According to r²SCAN ΔSCF on r²SCAN+rVV10 geometries, a Hf atom (bonded to 3 N and H, and to 2 N of the surface) of adsorbed HfCp(NMe2)3 (with a ligand detached from its metal) on clean AlN(10-10) slab (coverage 0.59 × 10¹⁴ cm⁻²) (remark: not checked against measurements; partly dissociated, with a bond stretched by over 18%; at best metastable, as a reacted form is lower; less sure for a transition metal in a compound) has a Hf 4f7/2 XPS chemical shift relative to hafnium bonded to 3 N and 5 C in gaseous cyclopentadienyl tris(dimethylamino)hafnium of 1.05 eV, an initial-state part of the Hf 4f7/2 shift (relative to Hf bonded to 3 N and 5 C in gaseous HfCp(NMe2)3) of 2.17 eV and a final-state (screening) part of the Hf 4f7/2 shift (relative to Hf bonded to 3 N and 5 C in gaseous HfCp(NMe2)3) of -1.12 eV.
According to LC-ωPBE-D3(BJ)/SMD//B3LYP-D4, the aqueous cleavage of the Si-O bond of Si(OH)-O at a corner of the cube Si8O12, whose other corners bear H (a cluster model of SiO2) by HF (associative attack at 1 molar etchant, with 3 more water molecules included explicitly) (remark: this method missed its lab check) has a reactant-complex free energy at 25 °C, referenced to the free reactants of 21.7 kJ/mol, a first transition-state free energy with respect to infinitely separated reactants (silicon–fluorine bond formation and hydrogen transfer, 25 °C) of 62.1 kJ/mol, a Gibbs energy of the addition intermediate at 25 °C measured from the isolated reactants of 57.0 kJ/mol, a ΔG‡ of TS2 (Si–O scission with 2 H transfers, 25 °C) measured from the separated reactants of 62.9 kJ/mol and a Gibbs free energy of the product complex relative to the separated reactants at 25 °C of 14.0 kJ/mol.
According to PBEsol, randomly placed Pd atoms on Al sites in Al (aluminum) (Fm-3m) (defect-to-lattice-site ratio 2.9:100) has a d_min(Pd–Pd) of 3.00 Å, a minimum interatomic distance r_min for Pd-Al pairs of 2.69 Å and a d_min(Al–Al) of 2.71 Å.
At the rev-vdW-DF2 level, the SiH4* + I* → SiH3* + HI* step on the (110) facet of tetragonal-phase MoSi2 with Mo/Si termination (remark: this method missed its lab check) shows an Ea relative to separately adsorbed reactants of 1.59 eV.
At the binary-encounter-Bethe (BEB) theory on G0W0 levels//ωB97X-D3(BJ) level, gaseous Mo(CF3)Cl5 (name: pentachloro(trifluoromethyl)molybdenum) (remark: not checked against measurements) shows a peak total electron-impact ionisation cross-section of 26.3 Å² and an electron energy at the ionization cross section maximum of 78 eV.
According to HSE06, the La-N pair (LaZr–NO) in baddeleyite (zirconia) (charge +1, spin 1/2, on the O site with 3 Zr at a mean 2.09 Å, about C1 symmetry, nucleus: Zr with 7 O at 2.04 to 2.31 Å, 3.15 Å from the atom with the most spin) (remark: the isotropic part is numerically unsure by about 3 MHz; the isotropic part lacks core polarization) has an A(⁹¹Zr) principal value (smallest in magnitude) of -13.5 MHz, a zirconium-91 principal hyperfine coupling (intermediate in magnitude) of -13.9 MHz and a largest-magnitude principal value of the ⁹¹Zr hyperfine tensor of -22.0 MHz.
At the rev-vdW-DF2 level, PtF6 adsorbed on Si-terminated PtSi(011) (axes b < a < c) with 5.1 F per nm² adsorbed beforehand (surface cell area 1.58 nm²) (remark: this method missed its lab check on clean surfaces; the surface itself rearranges; an adsorbed state may be short-lived) shows an adsorption energy E_ads (negative = bound) of -4.01 eV.
According to PBEsol, the band of the Si-O stretch of O bonded to Hf and Si (one mode per cell) at the reacting site after the step Hf-O-H* + GaMe3 → Hf-O-GaMe2* + CH4 (earlier: HfCl4 binds at O-H and loses Cl as HCl, then H2O replaces the grafted group's Cl with OH, releasing HCl (three times)) on SiO2(101) (α-cristobalite, 4.9 single silanols/nm²) (cell area 1.6 nm²) (remark: such values missed their lab check in r2SCAN+rVV10; the product may have lower forms) has an ω_harm of 1013 cm^-1.